{"formula": "amorphous 3:2:1 indium-gallium-zinc oxide", "case": "O atom (bonded to 1 In, 1 Ga and 2 Zn at 1.90 to 2.18 Å), defect-free, quenched sample 7", "xc": "HSE06 on r2SCAN geometries", "remark": "such values missed their lab check; a learned potential made the glass", "¹⁷O quadrupolar coupling constant C_Q [MHz]": 1.71}